Computed values

At the AM05 level, neutral antisite yttrium on the magnesium sublattice (next to 10 Mg, 1 Mn and 1 Y) in intermetallic Mg14YMn [#187] (pure-element reservoirs, 32-atom supercell) (remark: doubtful: it includes the strain energy of another functional's geometry) shows an energy of formation of 0.0 eV.